{"formula": "CaV2O6", "sg": "C2/m", "case": "neutral O vacancy (site 2 of 3), 27-atom cell", "xc": "PBEsol", "M_tot per cell [μB]": 2}
{"formula": "Cd5S4Se", "sg": "Cm", "case": "N substituting for S (site 1 of 4), 1 in 12", "xc": "r²SCAN", "remark": "doubtful: the moment doesn't fit the electron count, so bands are partly filled on this k-mesh", "M_tot per cell [μB]": 0.554, "highest spin magnetic moment among all atomic sites [μB]": 0.151}
{"formula": "InAl4Sb5", "sg": "Cm", "case": "neutral Al vacancy (site 4 of 4), 30-atom cell", "xc": "PBE", "remark": "doubtful", "M_tot per cell [μB]": 0.248, "highest spin magnetic moment among all atomic sites [μB]": 0.040}
{"formula": "IrCo2NiAl4", "sg": "#123", "case": "palladium replacing nickel, 1 out of 4", "xc": "LDA", "remark": "doubtful", "M_tot per cell [μB]": 0.001}
{"formula": "ordered Mg0.5Cd0.5O", "sg": "#115", "case": "copper replacing magnesium, 1 out of 8", "xc": "PBEsol", "M_tot per cell [μB]": 1, "highest spin magnetic moment among all atomic sites [μB]": 0.577}
{"formula": "GeSi2N4", "sg": "P21/m", "case": "neutral N vacancy (site 4 of 4), 28-atom cell", "xc": "HSE06+D3(BJ)", "remark": "doubtful", "M_tot per cell [μB]": 0.012, "highest spin magnetic moment among all atomic sites [μB]": 0.002}
{"formula": "ordered Hf0.75Zr0.25O2", "sg": "#121", "case": "neutral hydrogen at an interstitial site, cell size N_atoms = 24", "xc": "PBEsol", "remark": "doubtful", "M_tot per cell [μB]": 0.219, "highest spin magnetic moment among all atomic sites [μB]": 0.020}
{"formula": "Se2S7", "sg": "#1", "case": "arsenic replacing selenium (site 2 of 2), dopant: As, 25%", "xc": "LDA", "M_tot per cell [μB]": 0.964, "highest spin magnetic moment among all atomic sites [μB]": 0.212}
{"formula": "wurtzite MgO", "sg": "P63mc", "case": "neutral Mg vacancy, 36-atom cell", "xc": "PBE", "M_tot per cell [μB]": 2, "highest spin magnetic moment among all atomic sites [μB]": 0.414}
{"formula": "ScCu2GaO4", "sg": "#164", "case": "mercury replacing gallium, 1 out of 4", "xc": "r2SCAN+D3(BJ)", "M_tot per cell [μB]": 1, "highest spin magnetic moment among all atomic sites [μB]": 0.091}
{"formula": "tetragonal YOCl", "sg": "P4/nmm", "case": "Ba substituting for Y, 1 in 8", "xc": "mBJ", "M_tot per cell [μB]": 1, "highest spin magnetic moment among all atomic sites [μB]": 0.194}
{"formula": "Hf2ZrSe6", "sg": "#164", "case": "phosphorus replacing selenium (site 2 of 3), dopant: P, 4.17%", "xc": "LDA", "remark": "doubtful", "M_tot per cell [μB]": 0.007, "highest spin magnetic moment among all atomic sites [μB]": 0.001}
{"formula": "Li2PdP2O7", "sg": "#74", "case": "fluorine replacing oxygen (site 2 of 3), 1 out of 14", "xc": "PBE", "M_tot per cell [μB]": 1, "highest spin magnetic moment among all atomic sites [μB]": 0.621}
{"formula": "Al2SeS", "sg": "P-6m2", "case": "neutral Al-on-Se antisite, 32-atom cell", "xc": "PBE+D3(BJ)", "remark": "doubtful: the moment doesn't fit the electron count, so bands are partly filled on this k-mesh", "M_tot per cell [μB]": 0.782, "highest spin magnetic moment among all atomic sites [μB]": 0.037}
{"formula": "GeSiO4", "sg": "I-4", "case": "Ga substituting for Ge, 1 in 5", "xc": "PBEsol", "M_tot per cell [μB]": 1, "highest spin magnetic moment among all atomic sites [μB]": 0.105}
{"formula": "AlGa3AsP3", "sg": "#160", "case": "neutral vacant gallium site, cell size N_atoms = 32", "xc": "r²SCAN", "remark": "doubtful: the moment doesn't fit the electron count, so bands are partly filled on this k-mesh", "M_tot per cell [μB]": 1.889, "highest spin magnetic moment among all atomic sites [μB]": 0.161}
{"formula": "H2CoO2", "sg": "#12", "case": "silver replacing cobalt, 1 out of 6", "xc": "rVV10", "remark": "doubtful: the moment doesn't fit the electron count, so bands are partly filled on this k-mesh", "M_tot per cell [μB]": 3.182, "highest spin magnetic moment among all atomic sites [μB]": 2.566}
{"formula": "Hf2TiVO8", "sg": "#6", "case": "neutral vanadium-on-hafnium antisite (site 2 of 2), cell size N_atoms = 24", "xc": "PBE", "M_tot per cell [μB]": 2.999, "highest spin magnetic moment among all atomic sites [μB]": 0.942}
{"formula": "InGa2AlO6", "sg": "Cm", "case": "Cd substituting for Ga (site 1 of 2), 1 in 6", "xc": "PBEsol", "M_tot per cell [μB]": 1, "highest spin magnetic moment among all atomic sites [μB]": 0.160}
{"formula": "HfSnGe2O8", "sg": "#82", "case": "antimony replacing germanium (site 1 of 2), 1 out of 8", "xc": "PBE", "remark": "doubtful: the moment doesn't fit the electron count, so bands are partly filled on this k-mesh", "M_tot per cell [μB]": 0.778, "highest spin magnetic moment among all atomic sites [μB]": 0.111}
{"formula": "Cd3Zn2S3Se2", "sg": "#8", "case": "antimony replacing sulfur (next to 1 Cd and 3 Zn), 1 out of 9", "xc": "r²SCAN", "M_tot per cell [μB]": 1, "highest spin magnetic moment among all atomic sites [μB]": 0.245}
{"formula": "Y3AlN4", "sg": "#215", "case": "neutral vacant aluminum site, cell size N_atoms = 32", "xc": "r²SCAN", "M_tot per cell [μB]": 2.995, "highest spin magnetic moment among all atomic sites [μB]": 0.154}
{"formula": "KBBF (KBe2BO3F2)", "sg": "R32", "case": "neutral Be vacancy, 36-atom cell", "xc": "PBE", "M_tot per cell [μB]": 2, "highest spin magnetic moment among all atomic sites [μB]": 0.310}
{"formula": "CrMn2O6", "case": "vanadium replacing chromium in a sheet, 1 out of 4", "xc": "PBE", "M_tot per cell [μB]": 31, "highest spin magnetic moment among all atomic sites [μB]": 2.832}
{"formula": "rock-salt sodium chloride", "case": "neutral vacant chlorine site, cell size N_atoms = 32", "xc": "AM05", "M_tot per cell [μB]": 1, "highest spin magnetic moment among all atomic sites [μB]": 0.013}
{"formula": "Mg2ZnO3", "sg": "#164", "case": "neutral vacant magnesium site, cell size N_atoms = 24", "xc": "revPBE", "M_tot per cell [μB]": 2, "highest spin magnetic moment among all atomic sites [μB]": 0.270}
{"formula": "ordered Sc0.5Al0.5N", "sg": "#156", "case": "neutral copper at an interstitial site, cell size N_atoms = 36", "xc": "r²SCAN", "remark": "doubtful", "M_tot per cell [μB]": 1}
{"formula": "Zn2Mn3O8", "sg": "#186", "case": "neutral vacant oxygen site (next to 3 Mn and 1 Zn), cell size N_atoms = 26", "xc": "PBEsol+U", "M_tot per cell [μB]": 20, "highest spin magnetic moment among all atomic sites [μB]": 3.667}
{"formula": "CaS (calcium sulfide)", "sg": "#166", "case": "neutral vacant calcium site, 32-atom simulation cell, +1.2% equibiaxial strain parallel to (111)", "xc": "PBE", "remark": "doubtful: the moment doesn't fit the electron count, so bands are partly filled on this k-mesh", "M_tot per cell [μB]": 1.458, "highest spin magnetic moment among all atomic sites [μB]": 0.097}
{"formula": "Zr3VN4", "sg": "#123", "case": "tantalum replacing vanadium, 1 out of 4", "xc": "PBE", "remark": "doubtful", "M_tot per cell [μB]": 1.677}
{"formula": "LaY2ScO6", "sg": "#146", "case": "zirconium replacing yttrium (site 2 of 2), 1 out of 6", "xc": "PBE", "M_tot per cell [μB]": 1, "highest spin magnetic moment among all atomic sites [μB]": 0.225}
{"formula": "MnZn5Se6", "sg": "#25", "case": "tellurium replacing selenium (site 4 of 4), 1 out of 12", "xc": "optB88-vdW+U", "M_tot per cell [μB]": 9.998, "highest spin magnetic moment among all atomic sites [μB]": 4.511}